formula; symmetry; case; theory; remark; result
CrZn3; I4/mmm; spins alternating (100) planes; HSE06; -; calculated Eg 0.00 eV
Al2SnI6; R3; -; SCAN+rVV10; -; average volume per atom 40.6 A^3/atom
C12H10Cl2HgN2O4; P-1; -; PBEsol+D3(BJ); -; calculated direct band gap 2.277 eV
MgZn4S3Te2; R3m; -; r2SCAN; -; calculated Eg 0.83 eV
MgMnSi; P4/nmm; +1.2% uniaxial strain along [001]; LDA; -; calculated Eg 0.00 eV
CuCNS; P63mc; -; PBEsol; -; "softest optical mode frequency at q = 0 (negative if unstable) 17.77 cm-1; average high-frequency dielectric constant 4.984; polarization-averaged long-wavelength refractive index 2.232; ne − no 0.590"
Mg3BN3 (magnesium boron nitride); P4/mmm; -; WC; without LO-TO splitting; top zone-centre optical mode 1746 cm-1
InGa2BSb4; R3m; at 2 GPa; PET-OMAD-S (machine-learned potential); -; average volume per atom 26.1 A^3/atom